Calculated properties

r2SCAN+rVV10 gives monoclinic UNCl in C2/m a nearest-neighbour bond length d(U–N) of 2.26 Å and a nearest-neighbour bond length d(U–Cl) of 2.89 Å.
r2SCAN gives Hf4ZnC2Sb in P-6m2 a heat of formation of -0.7 eV/atom.
r2SCAN+rVV10 shifted to the HSE06 gap predicts that monoclinic C5H2N2O6U in C2/c has a long-wavelength refractive index of 1.82, an optical dielectric constant of 3.32, a real refractive index (589 nm) of 1.87, a long-wavelength refractive-index anisotropy of 0.231, a Δn(589 nm) of 0.276 and a ν_d of 22.
r2SCAN+rVV10 predicts that monoclinic EuAl2Cl8 in P2/c has an electric field gradient V_zz at Eu of -2.34 ×10²¹ V/m², an EFG asymmetry parameter η at the Eu site of 0.62, a Eu quadrupolar coupling magnitude of 51.2 MHz, a highest-frequency Eu NQR line of 14.4 MHz, an electric field gradient V_zz at Al of -0.57 ×10²¹ V/m² and an EFG asymmetry parameter η at the Al site of 0.41.
r2SCAN predicts that orthorhombic Cr3GeN in Cmcm has a magnetic moment per atom of 0.0 Bohr magnetons per atom.
r2SCAN predicts that orthorhombic Ca4GaSnN2 in Amm2 has a nearest-neighbour bond length d(Ca–N) of 2.36 Å and a nearest-neighbour bond length d(Ga–Sn) of 2.87 Å.
r2SCAN gives monoclinic K(HF)(H2PO4) in P21/c a rate of change of the band gap with pressure of 155 meV/GPa, a calculated volume deformation potential of the band gap a_V of -3.35 eV, a calculated change in the smallest direct energy gap per unit volumetric strain of -3.35 eV and a bulk modulus B of 21.5 GPa.
r2SCAN predicts that orthorhombic ScPtAl4 in Cmcm has an unscreened free-carrier plasma energy ħω_p of 4.10 eV, a lowest principal unscreened plasma frequency of 2.53 eV, a position of the lowest plasmon resonance of 16.14 eV, a localised surface plasmon Q factor (−ε_1/ε_2) for 633 nm light of 0.04, an opaque-surface solar absorptance α_sol of 38 % and a visible light transmittance of a 10 nm film of 16 %.
r2SCAN gives hexagonal Ca3ZnAl3Si2 in P-62m a wavelength of the reflectance dip of 420 nm and a reflectivity at the dip of 56 %.
r2SCAN+rVV10 gives Cs3Nb2I9 in P63/mmc a hole eff. mass (ab plane) of 2.0 mₑ.
r2SCAN gives monoclinic Ni2IrCu2Zn2 in C2/m (remark: metallic, and in good metals electrons carry most of the heat) a Pugh's ratio B/G of 2.90, a longitudinal wave velocity of 4.92 km/s, a shear sound velocity of 2.39 km/s, a Debye sound velocity v_D of 2.69 km/s, a T_D of 349 K and a minimal lattice thermal conductivity (k_min) of 1.0 W/(m·K).
r2SCAN+rVV10 gives KLaAu2Sb2 in P-3m1 a nearest-neighbour bond length d(Au–Sb) of 2.71 Å, a nearest-neighbour bond length d(La–Au) of 3.33 Å and a nearest-neighbour bond length d(K–Sb) of 3.64 Å.
r2SCAN predicts that Sc5Sn3 in P63/mcm has an electric field gradient V_zz at Sn of 12.0 ×10²¹ V/m² and an EFG asymmetry parameter η at the Sn site of 0.21.
r2SCAN gives orthorhombic Sr8Ag3Au2 in Cmmm a ⟨V_Bader⟩(Sr) of 25.5 Å³, a ⟨V_Bader⟩(Ag) of 47.0 Å³ and a ⟨V_Bader⟩(Au) of 56.9 Å³.
r2SCAN+rVV10 gives triclinic C15H19NO5 in P-1 a m_e* at 3° from b of 5.5 mₑ and an electron effective mass m* along a direction tilted 5° from the reciprocal axis a* of 39 mₑ.
r2SCAN gives orthorhombic Cs3NaPb4 in Cmcm a m_h* (∥ a) of 0.19 mₑ, a hole effective mass along c of 3.1 mₑ and a hole eff. mass (b direction) of 12 mₑ.